Computed values

According to r2SCAN, an O atom (bonded to 2 Ga and 1 Zn; to 1 In, 2 Ga and 1 Zn without the defect; 3.84 Å from the defect) at an O vacancy (charge +2; the missing O was bonded to 2 In, 1 Ga and 1 Zn; nearest metals Zn at 2.0 Å, In at 2.3 Å, In at 2.4 Å, Ga at 2.5 Å and Ga at 2.7 Å) in amorphous mixed oxide of indium, gallium and zinc in the atomic proportions 4:2:3 (remark: not checked against measurements; a learned potential made the glass; without the cell's charged background, about 0.2 eV higher per unit of positive charge; with the core hole its sign may differ) has an initial-state O 1s core-level binding energy shift relative to the O average in the defect-free film of 0.43 eV and a defect-induced initial-state shift in the O 1s binding energy of the same atom of 0.40 eV.
At the r2SCAN level, an O atom (bonded to 4 Zn; 3.64 Å from the defect) at interstitial H (charge +1; as a hydroxyl; nearest metals Zn at 2.3 Å, Zn at 2.5 Å, In at 2.5 Å, In at 2.6 Å and In at 2.8 Å) in InGaZnO₄ with an amorphous structure (remark: not checked against measurements; a learned potential made the glass; without the cell's charged background, about 0.2 eV higher per unit of positive charge; with the core hole its sign may differ) shows an initial-state O 1s core-level binding energy shift relative to the O average in the defect-free film of 0.12 eV and a defect-induced initial-state shift in the O 1s binding energy of the same atom of 0.37 eV.
At the r2SCAN level, an O atom (bonded to 3 In; 2.94 Å from the defect) at an O vacancy holding one H (charge +1; as H on metal; the missing O was bonded to 2 In and 2 Zn; nearest metals Zn at 1.7 Å, In at 2.5 Å, In at 2.7 Å, Zn at 2.8 Å and Ga at 3.1 Å) in amorphous mixed oxide of indium, gallium and zinc in the atomic proportions 5:1:3 (remark: not checked against measurements; a learned potential made the glass; includes a lasting rearrangement of the glass; without the cell's charged background, about 0.2 eV higher per unit of positive charge; with the core hole its sign may differ) shows an initial-state O 1s core-level binding energy shift relative to the O average in the defect-free film of -0.30 eV and a defect-induced initial-state shift in the O 1s binding energy of the same atom of 0.12 eV.
According to r2SCAN, an O atom (bonded to 3 In; 3.05 Å from the defect) at interstitial H (charge -1; as H on metal; nearest metals In at 1.9 Å, In at 2.0 Å, In at 2.7 Å, Zn at 2.9 Å and In at 3.2 Å) in amorphous mixed oxide of indium, gallium and zinc in the atomic proportions 3:1:1 (remark: not checked against measurements; a learned potential made the glass; usually not the lowest form at this charge; includes a lasting rearrangement of the glass; without the cell's charged background, about 0.2 eV higher per unit of positive charge; with the core hole its sign may differ) has an initial-state O 1s core-level binding energy shift relative to the O average in the defect-free film of -0.39 eV and a defect-induced initial-state shift in the O 1s binding energy of the same atom of 0.00 eV.
At the r2SCAN level, an O atom (bonded to 2 In and 2 Ga; 2.73 Å from the defect) at an O vacancy holding two H (charge 0; as two H on metals; the missing O was bonded to 1 In and 2 Ga; nearest metals Ga at 1.8 Å, In at 2.1 Å, Ga at 2.9 Å, Ga at 3.0 Å and Ga at 3.3 Å) in amorphous In-Ga oxide (In:Ga = 1:1) (remark: not checked against measurements; a learned potential made the glass; includes a lasting rearrangement of the glass; with the core hole its sign may differ) shows an initial-state O 1s core-level binding energy shift relative to the O average in the defect-free film of -0.08 eV and a defect-induced initial-state shift in the O 1s binding energy of the same atom of 0.09 eV.
At the r2SCAN level, an O atom (bonded to 2 In, 1 Ga and 1 Zn; 2.76 Å from the defect) at interstitial H (charge -1; as H on metal; nearest metals In at 1.7 Å, Ga at 2.6 Å, Zn at 2.7 Å, Ga at 2.8 Å and Zn at 3.1 Å) in amorphous mixed oxide of indium, gallium and zinc in the atomic proportions 2:1:3 (remark: not checked against measurements; a learned potential made the glass; usually not the lowest form at this charge; includes a lasting rearrangement of the glass; without the cell's charged background, about 0.2 eV higher per unit of positive charge; with the core hole its sign may differ) shows an initial-state O 1s core-level binding energy shift relative to the O average in the defect-free film of 0.40 eV and a defect-induced initial-state shift in the O 1s binding energy of the same atom of -0.04 eV.
At the r2SCAN level, an O atom (bonded to 3 In and 1 Ga; 2.25 Å from the defect) at interstitial H (charge -1; as H on metal; nearest metals In at 1.7 Å, In at 2.1 Å, In at 3.1 Å, Ga at 3.2 Å and Ga at 3.4 Å) in amorphous mixed oxide of indium, gallium and zinc in the atomic proportions 4:1:1 (remark: not checked against measurements; a learned potential made the glass; usually not the lowest form at this charge; without the cell's charged background, about 0.2 eV higher per unit of positive charge; with the core hole its sign may differ) shows an initial-state O 1s core-level binding energy shift relative to the O average in the defect-free film of -0.29 eV and a defect-induced initial-state shift in the O 1s binding energy of the same atom of -0.23 eV.
At the r2SCAN level, an O atom (bonded to 3 In and 1 Ga; 3.46 Å from the defect) at an O vacancy holding two H (charge 0; as two H on metals; the missing O was bonded to 2 In and 2 Ga; nearest metals Ga at 2.1 Å, In at 2.1 Å, Ga at 2.2 Å, In at 2.5 Å and Ga at 3.3 Å) in amorphous InGaO_x (In/Ga = 3/1) (remark: not checked against measurements; a learned potential made the glass; with the core hole its sign may differ) shows an initial-state O 1s core-level binding energy shift relative to the O average in the defect-free film of 0.33 eV and a defect-induced initial-state shift in the O 1s binding energy of the same atom of 0.03 eV.
According to r2SCAN, an O atom (bonded to 2 Ga and 1 Zn; 3.37 Å from the defect) at interstitial H (charge +1; as a hydroxyl; nearest metals In at 2.5 Å, In at 2.7 Å, Ga at 3.0 Å, In at 3.2 Å and In at 3.3 Å) in amorphous mixed oxide of indium, gallium and zinc in the atomic proportions 1:4:1 (remark: not checked against measurements; a learned potential made the glass; without the cell's charged background, about 0.2 eV higher per unit of positive charge; with the core hole its sign may differ) has an initial-state O 1s core-level binding energy shift relative to the O average in the defect-free film of 0.18 eV and a defect-induced initial-state shift in the O 1s binding energy of the same atom of 0.02 eV.
According to r2SCAN, an O atom (bonded to 2 In and 1 Ga; 2.36 Å from the defect) at interstitial H (charge +1; as a hydroxyl; nearest metals Zn at 2.4 Å, Ga at 2.5 Å, In at 2.7 Å, Zn at 2.8 Å and Ga at 3.1 Å) in amorphous In-Ga-Zn oxide (In:Ga:Zn = 2:1:1) (remark: not checked against measurements; a learned potential made the glass; without the cell's charged background, about 0.2 eV higher per unit of positive charge; with the core hole its sign may differ) has an initial-state O 1s core-level binding energy shift relative to the O average in the defect-free film of 0.25 eV and a defect-induced initial-state shift in the O 1s binding energy of the same atom of 0.16 eV.
At the r2SCAN level, an O atom (bonded to 3 In; 3.29 Å from the defect) at an O vacancy (charge +2; the missing O was bonded to 2 In, 1 Ga and 1 Zn; nearest metals Ga at 1.7 Å, Zn at 2.1 Å, In at 2.4 Å, In at 2.5 Å and In at 3.5 Å) in amorphous mixed oxide of indium, gallium and zinc in the atomic proportions 2:3:1 (remark: not checked against measurements; a learned potential made the glass; includes a lasting rearrangement of the glass; without the cell's charged background, about 0.2 eV higher per unit of positive charge; with the core hole its sign may differ) shows an initial-state O 1s core-level binding energy shift relative to the O average in the defect-free film of -0.66 eV and a defect-induced initial-state shift in the O 1s binding energy of the same atom of 0.08 eV.
At the r2SCAN level, an O atom (bonded to 1 Ga and 2 Zn; to 1 Ga and 3 Zn without the defect; 3.75 Å from the defect) at an O vacancy holding two H (charge 0; as two H on metals; the missing O was bonded to 1 Ga and 3 Zn; nearest metals Zn at 2.0 Å, Zn at 2.1 Å, Ga at 2.6 Å, Zn at 2.8 Å and Zn at 3.3 Å) in amorphous mixed oxide of indium, gallium and zinc in the atomic proportions 1:3:6 (remark: not checked against measurements; a learned potential made the glass; with the core hole its sign may differ) shows an initial-state O 1s core-level binding energy shift relative to the O average in the defect-free film of -0.33 eV and a defect-induced initial-state shift in the O 1s binding energy of the same atom of -0.39 eV.